Simulation summary

[r2SCAN+rVV10] Mn2ReO6 (P42/mnm): formation enthalpy = -1.96 eV per atom
[DFT-r2SCAN] CsTlHfO3 (Cmcm): formation enthalpy = -2.44 eV per atom
[r2SCAN+U] La2MnMoO6 (P2_1/c) (remark: the magnetic order is undecided): maximum atomic magnetic moment μ_max = 4.18 μB, saturation magnetic polarisation Js = 0.26 T, energy of the lowest non-ferromagnetic order relative to the ferromagnetic state = -21 meV per magnetic atom
[DFT-r2SCAN] Eu3TlO (Pm-3m): formation enthalpy = -1.48 eV per atom